First-principles data

Task: estimate the DD-PBE0 on HSE06 geometries result for substitutional Ag on the Si site in 4H-SiC (4H polytype, charge -2, spin 1/2, on the hexagonal site of Si, about C1 symmetry, nucleus: C with 4 Si at 1.87 to 1.90 Å, 2.91 Å from the atom with the most spin).
Answer: isotropic ¹³C hyperfine coupling constant 12.0 MHz, b(¹³C) (where A∥ = a + 2b) 5.70 MHz and spin-up minus spin-down electron count in the atom's Voronoi cell 0.048 electrons

Task: estimate the r2SCAN on HSE06 geometries result for a complex of Si on a lattice site and a C self-interstitial in diamond (C) (charge +1, spin 1/2, about Cs symmetry, nucleus: C with 3 C at 1.40 to 1.49 Å and 1 Si at 1.78 Å, 2.12 Å from the atom with the most spin) (remark: in a test radical the isotropic part was over 25% off the all-electron value).
Answer: isotropic ¹³C hyperfine coupling constant 102 MHz and b(¹³C) (where A∥ = a + 2b) 12.0 MHz

Q: What does hybrid DFT (HSE06) give for a complex of substitutional C on the O site and substitutional Y on the Al site in α-Al<sub>2</sub>O<sub>3</sub> (charge +1, spin 1/2, about C1 symmetry, nucleus: C with 1 O at 1.54 Å, 3 Al at 1.98 to 2.10 Å and 1 Y at 2.49 Å, part of the defect and with the most spin) (remark: a lower, rearranged state exists)?
A: The isotropic ¹³C hyperfine coupling constant is 73.3 MHz, the b(¹³C) (where A∥ = a + 2b) is 71.1 MHz, the spin-up minus spin-down electron count in the atom's Voronoi cell is 0.700 electrons, the s contribution to the site's PAW-sphere spin magnetisation is 0.024 electrons and the p-projected spin magnetization within the atom's PAW sphere is 0.381 electrons.

Task: estimate the DD-PBE0 on HSE06 geometries result for a complex of substitutional C on the O site and interstitial Na in low quartz (SiO<sub>2</sub>) (charge 0, spin 1/2, about C1 symmetry, nucleus: C with 3 Si at 1.82 to 1.85 Å, part of the defect and with the most spin).
Answer: isotropic ¹³C hyperfine coupling constant 70.3 MHz, b(¹³C) (where A∥ = a + 2b) 69.1 MHz and spin-up minus spin-down electron count in the atom's Voronoi cell 0.837 electrons

Q: What does PBEsol on HSE06 geometries give for C on O's site next to Y on Hf's site in HfO2 (space group Pca21) (charge 0, spin 1/2, on the O site with 4 Hf at a mean 2.18 Å, about C1 symmetry, nucleus: C with 1 O at 1.44 Å, 3 Hf at 2.21 to 2.38 Å and 1 Y at 2.59 Å, part of the defect and with the most spin) (remark: the electron may be partly the host's own)?
A: The isotropic ¹³C hyperfine coupling constant is 45.7 MHz, the b(¹³C) (where A∥ = a + 2b) is 57.7 MHz and the spin-up minus spin-down electron count in the atom's Voronoi cell is 0.601 electrons.